r²SCAN run on trigonal AgReO4 [P3121] finished: crystallographic density Dx = 5.88 g/cm³, energy relative to the most stable decomposition products = 56 meV/atom, atomisation energy per atom = 4.99 eV per atom; vs lab value: AgReO4 (I41/a): density 6.96 g/cm³
r²SCAN run on rhombohedral SrCaAg2I6 [R-3] finished: crystallographic density Dx = 4.48 g/cm³, energy relative to the most stable decomposition products = 48 meV/atom, atomisation energy per atom = 2.94 eV per atom